Computed values

| crystal | symmetry | method | result |
|---|---|---|---|
| cubic TiNiZn2 | F-43m | r2SCAN | unscreened Drude plasma energy 2.91 eV; lowest plasmon energy ħω_pl 14.81 eV; interband absorption edge 0.60 eV; solar energy absorption of an opaque layer 45 %; daylight transmittance of a 10 nm film 27 %; average interband dielectric loss factor ε″ over the 800–2500 nm band 35 |
| cubic MgFeRh2 | Fm-3m | r2SCAN | bulk modulus B 172 GPa |